Calculated properties

DFT (r2SCAN) predicts that Ag₃Mo₂Ru₃ (Amm2) has a λep of 0.611 and an average distance an electron travels between collisions at 300 K of 2.503 nm.
DFT (r2SCAN) gives TaHfV2N4 (Pmm2) (on the lattice of TaNbV2N4) a λep of 0.384 and an average distance an electron travels between collisions at 300 K of 3.475 nm.
DFT (r2SCAN) predicts that K2ZrRuO6 (Fm-3m) has a λep of 0.163 and an average distance an electron travels between collisions at 300 K of 10.18 nm.
DFT (r2SCAN) predicts that Al₃Ti₂ (Fdd2) has a λep of 0.246 and an average distance an electron travels between collisions at 300 K of 6.765 nm.
DFT (r2SCAN) predicts that Ag₃Ru₅ (Amm2) (on the lattice of Ru5Rh3) has a λep of 0.567 and an average distance an electron travels between collisions at 300 K of 2.463 nm.
DFT-PBEsol gives CuMo₃ (Pm-3n) (on the lattice of Mo3Al) a λep of 0.665 and an average distance an electron travels between collisions at 300 K of 2.959 nm.
DFT (r2SCAN) gives Sc2ZrS4 (Cmmm) a λep of 0.613 and an average distance an electron travels between collisions at 300 K of 3.478 nm.
DFT-PBEsol predicts that In₂Sr (Imma) has a λep of 0.339 and an average distance an electron travels between collisions at 300 K of 8.447 nm.
DFT-PBEsol predicts that CSi₅ (Imm2) (at 4.5 GPa) (remark: doubtful) has a λep of 0.223 and an average distance an electron travels between collisions at 300 K of 11.78 nm.
DFT-PBEsol predicts that Al₃Ir (Pm-3n) has a λep of 0.180 and an average distance an electron travels between collisions at 300 K of 22.93 nm.
DFT (r2SCAN) predicts that AuC₂SnTi₄ (P-6m2) (remark: doubtful) has a λep of 1.070.
DFT (r2SCAN) gives ordered Ba₀.₅Sr₀.₅ (Fd-3m) (remark: doubtful) a λep of 0.376 and an average distance an electron travels between collisions at 300 K of 12.54 nm.
DFT-PBEsol gives Cu3Al5 (Pmm2) a λep of 0.370 and an average distance an electron travels between collisions at 300 K of 13.51 nm.
DFT (r2SCAN) gives MoIr (Amm2) a λep of 0.680 and an average distance an electron travels between collisions at 300 K of 4.235 nm.
DFT (r2SCAN) gives HfSi₆TaV (P2) a λep of 0.251 and an average distance an electron travels between collisions at 300 K of 13.76 nm.
DFT (r2SCAN) gives Al₃CoCuNi (P3m1) (+1.6% biaxial strain in the (11-20) plane) a λep of 0.202 and an average distance an electron travels between collisions at 300 K of 19.06 nm.